compound, symmetry, method, result
tetragonal Rb₂EuMgSb₂, "P4̄m2, no. 115", r²SCAN+rVV10, 4p orbital population per Rb atom (occupied states) 6.0; normalized first moment of the occupied Rb 4p projected density of states about the VBM -12.93 eV; 5d orbital population per Eu atom (occupied states) 1.8; 4f orbital population per Eu atom (occupied states) 6.9; normalized first moment of the occupied Eu 4f projected density of states about the VBM -0.04 eV; 5s orbital population per Sb atom (occupied states) 1.6
trigonal BaYAgF₆, "P3̄1c, no. 163", r2SCAN, silver electric field gradient (V_zz) 2.19 ×10²¹ V/m²; EFG asymmetry (Ag) 0.00; barium electric field gradient (V_zz) -1.23 ×10²¹ V/m²; EFG asymmetry (Ba) 0.00; Ba quadrupolar coupling constant C_Q (absolute value) 7.02 MHz; Ba NQR frequency ν_NQR (highest line) 3.51 MHz
tetragonal Sc₂TiZn, "P4/mmm, no. 123", r2SCAN, density of states at the Fermi level 0.58 per eV per atom
monoclinic PdSeS, "C2/m, no. 12", r2SCAN, threshold photon energy ħω_ib for interband absorption 0.76 eV; α_s (opaque sample) 55 %; luminous transmittance of a 10 nm thick film 30 %; width of the energy range where the principal components of Re ε differ in sign 0.00 eV; average imaginary part of the interband relative permittivity (800–2500 nm) 8.9